Computed values

I2 adsorbed on Si-terminated MnP-type RhSi(011) (axes b < a < c) precovered with 8.8 Cl per nm², 1.58 nm² cell / rev-vdW-DF2 / q_Bader(ads) 0.02 e / adsorption-induced work function change 0.10 eV / maximum harmonic vibrational wavenumber of the adsorbate 134 1/cm
rutile (titania), substitutional osmium impurity at the titanium site, μ_tot(q = 0) = 2 μB, μ_tot(q = -1) = 1 μB / r2SCAN + one-dimensional multiphonon theory with HSE06 coupling (remark: depends on the cell's size; from an extrapolated curve; such values missed their lab check badly, and real capture can be far faster) / direct multiphonon-emission cross section for conduction-band electron capture at 300 K, q = 0 4.4e-17 cm²
rutile-phase GeO₂ (space group P42/mnm) with 6.25% of the Ge atoms replaced by W (2.2×10²¹ cm⁻³), neutral dopants in periodic images, cell of undoped host at r2SCAN, D2h, no SOC / TASK on r2SCAN geometries (remark: not checked against measurements; another form is close in energy, and other methods may prefer it) / conduction electron group velocity as a fraction of the undoped band's at the filling level for one electron per dopant atom, corrected for folding by the dopant superlattice 0.85 / unfolded CB spectral weight at EF assuming 1 e⁻ per dopant 73 % / W-derived fraction of the conduction band (CB) at the nominal Fermi level for one electron per impurity 11 % / pre-doping CB weight on the replaced atom at EF for 1 e⁻ per dopant 3.5 %
the reaction TaCl* → Ta* + Cl* on Si-terminated TaSi2(10-12) precovered with 15.7 Si per nm², 1.53 nm² cell / RPBE//rev-vdW-DF2 (remark: an adsorbed state may be short-lived; the layer has a lower arrangement that the search missed; the surface itself rearranges; the layer rearranges into a higher form than its reference, and a lower one may exist; the layer is metastable; only an estimate, as no saddle converged; the top lies below the separated reactants or products) / forward activation barrier from the adsorbed reactant 0.71 eV
gas-phase reaction Hf(MeCp)2(CH3)2 + Si(OH)(NH2)3 → Hf(OSi(NH2)3)(MeCp)2(CH3) + CH4, second reactant: a molecular model of a silanol on nitride; surface modeled: silicon nitride / r2SCAN-D4//ωB97X-D3(BJ) (remark: not checked against measurements) / reaction enthalpy ΔHr (298 K) -201.8 kJ/mol
amorphous indium zinc oxide with an atomic In:Zn ratio of 1:5, O atom (neighbours Zn at 1.94 Å (which has 4 O), Zn at 1.96 Å (4 O), Zn at 1.96 Å (4 O), Zn at 2.03 Å (5 O)), quenched structure 5, no defects, broadening of 1 eV, energy axis shifted so the ZnO peak matches experiment / r2SCAN with half a core hole (remark: such values missed their lab check; a learned potential made the glass) / O K-edge absorption onset at a cross section of 0.25 Mb 532.11 eV / center of gravity of the O K-edge absorption from 528 to 548 eV 539.00 eV / location of the 1st of 3 maxima in the O K-edge absorption cross-section 534.5 eV / energy of the 2nd of 3 peaks in the O K-edge XANES 537.3 eV / energy of the 3rd of 3 peaks in the O K-edge XAS spectrum 543.1 eV
amorphous Si2N2O with 1.7 NH2, 3.4 OH and 3.4 NH per nm², etch step (*NH)2(*O)Si(OH) + H2O(g) + H2O(g) → (*NH)(*O)Si(OH)2 + *NH2 + H2O(g) (H2O breaking the Si-N back bond, with a second H2O as the proton's relay), at the Si that starts bonded to O at 1.62, O at 1.66, N at 1.70 and N at 1.73 Å, whose 1.73 Å bond breaks, 1.18 nm² cell / RPBE//r2SCAN+rVV10 (remark: r2SCAN+rVV10 missed its lab check on barriers; its edge-sharing tetrahedra may be unusually reactive; one patch of a glass that a learned potential made; one site of one small amorphous model; the surface is metastable, as it has a lower form) / activation barrier relative to the adsorbed reactants 1.78 eV / barrier height relative to the separated reactants 1.13 eV / energy barrier for the back reaction from the adsorbed product complex 1.45 eV
amorphous In-Ga-Zn-O (In:Ga:Zn = 5:1:6), O atom (bonded to 2 In and 2 Zn; 2.35 Å from the defect) at interstitial H (charge +1; as a hydroxyl; nearest metals In at 2.5 Å, In at 2.6 Å, In at 2.7 Å, Ga at 2.7 Å and Zn at 3.0 Å) / r2SCAN meta-GGA (remark: not checked against measurements; a learned potential made the glass; without the cell's charged background, about 0.2 eV higher per unit of positive charge; with the core hole its sign may differ) / initial-state oxygen 1s core-electron binding energy minus its mean value in the film without defects -0.04 eV / initial-state ΔBE(O 1s) vs. the same atom without the defect 0.16 eV
diamond cubic Si [Fd-3m], B on Si's site next to Te on Si's site, charge 0, spin 1/2, about Cs symmetry, nucleus: Si with 3 Si at 2.33 to 2.34 Å and 1 Te at 2.66 Å, with the most spin, mean of 2 alike / HSE06 hybrid DFT (remark: the cell is far too small for this state; sensitive to the k-mesh; the isotropic part lacks core polarization) / isotropic hyperfine interaction with the ²⁹Si nucleus -9.54 MHz / anisotropic part b of the silicon-29 hyperfine interaction (where A∥ = a + 2b) -8.63 MHz
Ga DB (N_3 back-bonds) with added O near the Al₂SiO₅/GaN(0001) interface, interface 1 (Al₂SiO₅ on Ga-polar GaN(0001)), 0.8 Å into the GaN / r2SCAN meta-GGA (remark: one site in one model; shallow levels aren't counted; a lower structure may be missing; the passivant also bonds to other atoms; includes a wider rearrangement of the stack) / q(EF = E_VBM), GaN 1 e / stable defect charge state at EF = EC of GaN -1 e
reaction WO2Cl2(g) + 1/4 (CH3)3CNH2(g) → W(s) + CO2(g) + 2 HCl(g) + 1/4 NH3(g) / ωB97M(2) with measured sublimation enthalpies (remark: the same calculation in ωB97M-V missed its lab check) / enthalpy of reaction at 298 K 1.92 eV
wurtzite gallium(III) nitride, complex of a substitutional zinc impurity at the gallium site and a substitutional iron impurity at the gallium site, -1 charge state, S = 5/2, symmetry close to Cs / r2SCAN on HSE06 geometries / total spin-up minus spin-down population of the Fe atoms 3.98 electrons / total spin-up minus spin-down population of the Ga atoms 0.12 electrons / total spin-up minus spin-down population of the N atoms 0.88 electrons / total spin-up minus spin-down population of the Zn atoms 0.01 electrons
3C-silicon carbide [F4̄3m, no. 216], substitutional silver impurity at the silicon site, 3C polytype, charge 0, spin 3/2, about Td symmetry, nucleus: Si with 4 C at 1.89 Å, 4.36 Å from the atom with the most spin, mean of 6 alike / DD-PBE0 on HSE06 geometries / spin density integrated over the atom's Voronoi cell 0.000 electrons
amorphous In-Ga-Zn-O (In:Ga:Zn = 2:3:1), In atom (bonded to 5 O; 4.00 Å from the defect) at interstitial H (charge -1; as H on metal; nearest metals Ga at 1.9 Å, Ga at 2.0 Å, In at 2.0 Å, Zn at 2.6 Å and In at 3.3 Å) / LAK on r2SCAN geometries (remark: such values missed their lab check, which had only other elements; a learned potential made the glass; usually not the lowest form at this charge) / indium-115 quadrupolar coupling C_Q 107 MHz
zincblende aluminum arsenide [F4̄3m, no. 216], substitutional oxygen impurity at the arsenic site, charge -1, Cs symmetry, local vibrational mode: the highest of 8 / r2SCAN meta-GGA / harmonic wavenumber shift Δν on substituting ¹⁸O for ¹⁶O at the defect's oxygen site -25.2 1/cm
gaseous SO2Br2, name: dibromodioxosulfur / binary-encounter-Bethe (BEB) theory on G0W0 levels//ωB97X-D3(BJ) (remark: this method missed its lab check) / peak electron-impact TICS 13.2 Å²
wurtzite aluminum nitride [P6₃mc, no. 186], complex of a substitutional yttrium impurity at the aluminum site and a substitutional boron impurity at the aluminum site, charge -1, spin 1/2, about Cs symmetry, nucleus: Al with 4 N at 1.85 to 1.90 Å, 4.6 Å from the atom with the most spin / PBEsol on HSE06 geometries / ²⁷Al nuclear quadrupole coupling constant (NQCC) 2.33 MHz / spin density integrated over the atom's Voronoi cell 0.008 electrons
Hf–N bond breaking by OH⁻(aq) in the HfF₃-NH₂ cluster model of an oxidized Hf nitride surface, 3 additional explicit water molecules, 1 M etchant, hydrolysis / DLPNO-CCSD(T)/CBS//B3LYP-D4 plus ωB97M-V/SMD solvation (remark: this method missed its lab check; the metal has fewer neighbors than in many solids, so may react far more easily than its film; the metal may hold too few waters; ωB97M-V's barriers on metals are below measured ones) / ΔG‡(25 °C, largest rise from reactants or any earlier minimum) 55.8 kJ/mol / log₁₀(k_TST/s⁻¹) per bond (25 °C, [etchant] = 1 M) 3.0
gaseous RuClBr2, name: dibromochlororuthenium / binary-encounter-Bethe (BEB) theory on G0W0 levels//ωB97X-D3(BJ) (remark: not checked against measurements) / peak electron-impact TICS 17.2 Å² / E(σ_max) for electron-impact ionization 66 eV
gold [Fm3̄m, no. 225], cleavage fracture on (110) planes, cleaved between atomic layers spaced 1.46 Å apart / r2SCAN meta-GGA / rigid-body separation energy E_sep at a crack opening of 1.4 Å 1.548 J/m² / rigid-body separation energy E_sep at a crack opening of 1.9 Å 1.899 J/m² / rigid-body separation energy E_sep at a crack opening of 2.6 Å 2.154 J/m² / rigid-body separation energy E_sep at a crack opening of 3.6 Å 2.277 J/m² / energy per unit area to pull the two halves far apart without relaxation 2.309 J/m²
ordered In₀.₅Al₀.₅P [P4̄m2, no. 115], substitutional lithium impurity at the indium site / DD-RSH-CAM / nearest-neighbour distance dNN of Li (neighbour: P), charge 0 2.47 angstrom / off-center displacement of Li (charge state 0) 0.01 angstrom / nearest-neighbour distance dNN of Li (neighbour: P), charge -1 2.40 angstrom / off-center displacement of Li (charge state -1) 0.07 angstrom / nearest-neighbour distance dNN of Li (neighbour: P), charge -2 2.42 angstrom / off-center displacement of Li (charge state -2) 0.02 angstrom
Ca,W-codoped polar orthorhombic HfO₂ (Pca2₁) with 6.25% Ca and 6.25% W on the cation sites, fully relaxed at zero stress, one Hf₂₈Ca₂W₂O₆₄ special quasirandom structure, uniform switching path that exchanges the polar and spacer layers / r2SCAN meta-GGA (remark: not checked against measurements; another path to the same state is lower) / polarization switching barrier 38.2 meV per formula unit
prereaction complex for the ligand exchange SnH₃(CH₃)(g) + BH₃(g) → SnH₄(g) + BH₂CH₃(g), in the singlet electronic state / ωB97X-D3(BJ) / tin–carbon distance for the bond that the reaction cleaves 2.11 angstrom / Mayer bond order (MBO) of the Sn–C bond cleaved during the reaction 1.09 / boron–hydrogen distance for the bond that the reaction cleaves 1.30 angstrom / Mayer bond order (MBO) of the B–H bond cleaved during the reaction 0.54 / separation of the tin and hydrogen atoms between which the reaction forms a bond 1.90 angstrom / MBO of the Sn–H bond that forms in the reaction 0.39
amorphous InGaZnO₄ quenched at 3 K/ps, Zn atom (bonded to 4 O; 3.44 Å from the defect) at an O vacancy with one H 2.2 Å away (charge -1; as H on metal; the missing O was bonded to 2 Ga and 1 Zn; the metals nearest to the vacant site are Ga at 1.6 Å, Ga at 1.6 Å, Zn at 2.1 Å, Ga at 3.2 Å and Zn at 3.4 Å) / LAK on r2SCAN geometries (remark: such values missed their lab check; a learned potential made the glass; metals trap two of the electrons, and in HSE06 such forms are almost never as stable as charge +1) / ⁶⁷Zn NQCC (C_Q) -18.7 MHz
[Fe(C₂O₄)₂(H₂O)₂]²⁻ in aqueous solution, octahedral, quintet, ligand bound by 4 carboxyl O; ligand, in any protonation state: oxalate / ωB97M-V/SMD//B3LYP-D4 with no outer waters / HOMO energy -7.894 eV / lowest virtual orbital energy εL (possibly a diffuse state) 0.768 eV / implicit-solvent free energy of solvation -886.4 kJ/mol / dipole moment relative to the centre of mass 19.27 D
Co adatom on pseudomorphic 2 ML Rh/Ru(0001) / r2SCAN+rVV10 (remark: this method missed its lab check on metal adatoms; the program warned about an electronic state; the slab's magnetism may be an artefact; the added element's arrangement is assumed) / adatom adsorption energy, E_ads = E(slab+atom) − E(slab) − E(atom) -3.994 eV
gaseous NEt3, name: triethylamine / G0W0@ωB97X-D3(BJ)//ωB97X-D3(BJ) / vertical ionization energy from occupied level 1 (counted from the HOMO, degenerate levels as one) 8.2 eV / vertical ionization energy from occupied level 2 (counted from the HOMO, degenerate levels as one) 11.9 eV / vertical ionization energy from occupied level 3 (counted from the HOMO, degenerate levels as one) 12.2 eV / vertical ionization energy from occupied level 4 (counted from the HOMO, degenerate levels as one) 12.5 eV / vertical ionization energy from occupied level 5 (counted from the HOMO, degenerate levels as one) 13.0 eV / vertical ionization energy from occupied level 6 (counted from the HOMO, degenerate levels as one) 13.4 eV
Mo replacing Ni at the Σ5 (310) symmetric tilt boundary about [001] in fluorite-structured NiSi₂, 0.92 nm² per solute atom / r2SCAN meta-GGA (remark: not checked against measurements; may depend strongly on the coverage; the fracture surfaces are metastable; the cut leaves faces that lie above the crystal's plain ones) / Rice-Wang change in work of separation per solute atom, solute left in its as-cleaved position (negative if embrittling) 0.63 eV / ΔW_sep per unit area, no solute redistribution after cleavage 0.11 J/m² / surface segregation energy from a substitutional site in bulk NiSi₂, solute left at its as-cleaved site (negative if bound) -0.33 eV
diamond(111), with one H on each top C atom, after replacing 18.3 H per nm² by F, 0.88 nm² cell / rev-vdW-DF2//r2SCAN+rVV10 (remark: r2SCAN+rVV10 missed its lab check on level shifts) / vacuum potential energy step change from the unmodified surface, relative to the deep-slab potential 4.51 eV
hydroxylated α-cristobalite SiO₂(101) (single silanols, 4.9 OH/nm²), band of the bend of OH bonded to Si (mixed with the Si-O stretch of OH bonded to Si; one mode per cell) at the reacting site before the step O-Hf(OMe)3* + H2S → O-Hf(OMe)2(SH)* + MeOH (earlier: Hf(OMe)4 monomer binds at O-H and loses OMe as MeOH), A_cell = 1.6 nm² / rev-vdW-DF2 (remark: not checked against measurements) / out-of-plane IR intensity per cell 50 km/mol
intermediate of the gas-phase ligand exchange Sc(Me-amd)Cp2 + AlH3 → ScH(Me-amd)Cp + AlH2Cp, singlet, with both the old and the new bonds; Me-amd: N,N'-dimethylacetamidinate / PBE0-D3(BJ)//ωB97X-D3(BJ) (remark: not checked against measurements) / ΔH(298 K) relative to separated reactants -57.0 kJ/mol
zincblende indium(III) phosphide, complex of a missing phosphorus atom and a substitutional tin impurity at the indium site, charge +1, spin 1/2, about Cs symmetry, nucleus: P with 3 In at 2.57 Å and 1 Sn at 2.61 Å, 4.83 Å from the atom with the most spin / HSE06 hybrid DFT (remark: this charge is never the stable one; the isotropic part lacks core polarization) / A_iso(³¹P) 71.3 MHz / anisotropic part of the ³¹P hyperfine tensor, (A∥ − a_iso)/2 8.66 MHz